Calculated properties

YSc3Al4 (Im-3m) | SevenNet-0 (machine-learned potential) | incompressibility: 77 GPa
SnPb2CdS4 (P4/mmm) | PET-MAD-S 1.6 (machine-learned potential) | incompressibility: 60 GPa
Ta3Nb4Mo (Im-3m) | r2SCAN | incompressibility: 198 GPa
Cu10AlZn3Ga2 (Amm2) | PET-OMAD-S (machine-learned potential) | incompressibility: 128 GPa
PdNi2Si4 (R-3m) | SevenNet-l3i5 (machine-learned potential) | incompressibility: 153 GPa
Pt2NiCu9 (P-3m1) | SevenNet-0 (machine-learned potential) | incompressibility: 156 GPa
YLuInSc3Pd6 (Imm2) | r2SCAN | incompressibility: 114 GPa
ordered In0.75Ga0.25As (Pm-3m) | PBEsol | incompressibility: 74 GPa